Computed values

compound	method	remark	result
SiHI<sub>3</sub>* → SiHI<sub>2</sub>* + I* on the Si-terminated TaSi<sub>2</sub>(10-12) surface	harmonic transition-state theory on r2SCAN+rVV10//rev-vdW-DF2	the same calculation in rev-vdW-DF2 missed its lab check on barriers; the surface itself rearranges	log10 k<sub>b</sub> (s⁻¹ per site, unit coverages) at 300 °C -3.1
Cl* + Si<sub>2</sub>H<sub>6</sub>* → HCl* + SiH<sub>3</sub>SiH<sub>2</sub>* on Si-terminated CoSi<sub>2</sub>(111)	harmonic transition-state theory on rev-vdW-DF2	this method missed its lab check on barriers; a bond is so stretched that an adsorbate may be little more than its pieces; DFT didn't follow the whole path	log10 k<sub>b</sub> (s⁻¹ per site, unit coverages) at 300 °C 2.6
the reaction SiCl3N(C(CH3)(NCH(CH3)2))(CH(CH3)2)* → SiCl2N(C(CH3)(NCH(CH3)2))(CH(CH3)2)* + Cl* on Si-terminated NiSi2(111)	harmonic transition-state theory on RPBE//rev-vdW-DF2	the saddle is mainly another motion than the bond's breaking	log10 k<sub>b</sub> (s⁻¹ per site, unit coverages) at 300 °C -5.5; log10 of the fraction of gas-phase collisions with the surface that lead to reaction at 300 °C -28.5
*AlHF → *AlF + *H on the Al/Rh-terminated RhAl(110) facet	harmonic transition-state theory on RPBE//rev-vdW-DF2	-	log10 k<sub>b</sub> (s⁻¹ per site, unit coverages) at 300 °C 12.0